Calculated properties

a-InGaZnO₄ (low density, 5.53 g/cc), O atom (bonded to 1 In and 3 Zn at 1.98 to 2.05 Å), defect-free, quenched sample 8
functional: HSE06 on r2SCAN geometries
remark: such values missed their lab check; a learned potential made the glass; the sign means little, as η is near 1
quadrupole coupling C_Q of ¹⁷O: -3.20 MHz